DFT results

According to RPA+ on r2SCAN's orbitals, Cu_i migration in diamond-cubic carbon (net charge 0, unpaired electrons: 1) (remark: The program warned of lost_moment) has a migration barrier in all three dimensions of 0.20 eV.
At the r2SCAN meta-GGA level, Be_i migration in zinc-blende gallium antimonide (doubly positive) (remark: r2SCAN's barrier changed by +0.40 eV from the smaller supercell to the larger, so it may not be converged in the cell's size) shows an energy barrier for three-dimensional migration of 0.36 eV.
According to RPA+ on HSE06's orbitals, Ta_i migration in monoclinic hafnium oxide (doubly positive, unpaired electrons: 1) (remark: this method missed its lab check) has a migration energy Em parallel to [1 0 1] of 2.75 eV.
At the RPA+ on HSE06's orbitals level, F_i migration in ordered zinc-blende Si0.5Ge0.5 (singly negative) (remark: not checked against measurements) shows a migration barrier in all three dimensions of 0.94 eV.
According to HSE06 hybrid DFT, Ge_i migration in garnet YAG (net charge +4) (remark: r2SCAN's barrier changed by -0.59 eV from the smaller supercell to the larger, so it may not be converged in the cell's size; In r2SCAN a form with the displaced host atom further from the guest, or the host further rearranged, lies up to 0.6 eV below the lowest compact form) has an energy barrier for three-dimensional migration of 1.39 eV.
According to r2SCAN meta-GGA, migration of the F_N–V_N pair in wurtzite gallium nitride (triply positive) (remark: The guest and the vacancy have formal charges of one sign, so they may repel, and be kept together only by the definition) has a 2D migration barrier in the (0 0 1) plane of 3.35 eV, a highest transition state energy for dopant hopping of 3.02 eV and an upper limit of the migration energy for three-dimensional diffusion of 4.10 eV.
According to RPA+ on r2SCAN's orbitals, N_i migration in cuprite cuprous oxide (singly negative) (remark: At the lowest form the closed shell isn't the lowest electronic state; In HSE06 the form with 2 unpaired electrons is 0.26 eV lower, and its own barrier is 1.32 eV; r2SCAN's gap at that k-point is only 0.48 eV in one structure, and the RPA is unsure at small gaps; this method missed its lab check) has a migration barrier in all three dimensions of 1.43 eV.
According to r2SCAN meta-GGA, B_i migration in 3C-silicon carbide (triply positive) has an energy barrier for three-dimensional migration of 2.91 eV.
At the RPA+ on HSE06's orbitals level, F_i migration in corundum alumina (singly positive) (remark: At the highest saddle the closed shell isn't the lowest electronic state; The program warned of gap_may_close; this method missed its lab check) shows a migration energy barrier Em within the (0 0 1) plane of 2.37 eV.
At the HSE06 hybrid DFT level, migration of the N_O–V_O pair in α-quartz germanium dioxide (singly negative) (remark: At the highest saddle the closed shell isn't the lowest electronic state; this method missed its lab check) shows a migration barrier in all three dimensions of 3.69 eV.
At the r2SCAN meta-GGA level, Hf_i migration in rhombohedral lanthanum aluminate (net charge +4) (remark: In r2SCAN a form with the displaced host atom further from the guest, or the host further rearranged, lies up to 0.5 eV below the lowest compact form) shows an energy barrier for three-dimensional migration of 3.20 eV.
At the r2SCAN meta-GGA level, migration of the Sc_Zn–V_Zn pair in zinc-blende ZnTe (singly negative) shows an energy barrier for three-dimensional migration of 1.35 eV and a highest transition state energy for dopant hopping of 0.82 eV.
According to HSE06 hybrid DFT, Hf_i migration in hexagonal lanthanum oxide (net charge +4) has a 2D migration barrier in the (0 0 1) plane of 1.43 eV.
At the RPA+ on r2SCAN's orbitals level, Ta_i migration in zinc-blende indium phosphide (net charge +4, unpaired electrons: 1) (remark: r2SCAN's gap at that k-point is only 0.37 eV in one structure, and the RPA is unsure at small gaps) shows a migration barrier in all three dimensions of 1.91 eV.
At the r2SCAN on a learned potential's paths level, vacancy-mediated N self-diffusion in ordered Ga0.25Al0.75N (Cm, monoclinic) (ion charge: -3, path: the easiest) shows a migration energy of 2.98 eV.
At the HSE06 hybrid DFT level, P_i migration in zinc-blende ZnSe (singly negative) shows an energy barrier for three-dimensional migration of 0.79 eV.